DFT results

Calculations on a (001) superlattice of perovskite SrTiO3 and SrHfO3 (2 and 2 cation planes in turn, stress-free) with HSE06 on r²SCAN+rVV10 geometries (remark: not checked against measurements) yield an energy relative to 0.5 perovskite SrTiO3 + 0.5 perovskite SrHfO3 of 53.3 meV per formula unit.